DFT-r2SCAN gives a (010)-oriented surface of monoclinic AgGe2As3 (space group Cc) (12.2 Å thick layer) a ⟨dNN⟩ of 2.421 Å, a film thickness (nucleus to nucleus) of 10.23 Å and a minimum nearest-neighbour distance of 2.348 Å.

DFT-r2SCAN gives the (110) surface of Ni3CuAl2 (space group P4/mmm) (8.2 Å film) a ⟨dNN⟩ of 2.403 Å, a film thickness (nucleus to nucleus) of 6.379 Å and a minimum nearest-neighbour distance of 2.340 Å.

DFT-r2SCAN predicts that a (110)-oriented surface of tetragonal Al2SiSe (space group I-42d) (4.0 Å thick layer) has a ⟨dNN⟩ of 2.380 Å, a film thickness (nucleus to nucleus) of 2.894 Å and a minimum nearest-neighbour distance of 2.372 Å.

DFT-PBEsol predicts that a (100)-oriented surface of monoclinic Fe3Ir8 (space group C2/m) (8.1 Å thick layer) has a ⟨dNN⟩ of 2.558 Å, a film thickness (nucleus to nucleus) of 7.405 Å and a minimum nearest-neighbour distance of 2.525 Å.